interstitial H near the interface of SiO2 on Si0.5Ge0.5(001) strained to Si, 5.6 Å into the amorphous SiO2 from interface 1, bonded to 1 O at charge +1, bonded to 1 Si at charge -1 / HSE06 (remark: one site in one model; one charge is only metastable; its depth differs with its charge; this method missed its lab check) / (0/-1) charge transition level above the VBM of Si0.5Ge0.5 -0.21 eV / depth of the (0/-1) level below the Si0.5Ge0.5 conduction band minimum 0.94 eV / (0/-1) charge transition level above the VBM of amorphous SiO2 4.12 eV / (0/-1) charge transition level below the CBM of amorphous SiO2 3.35 eV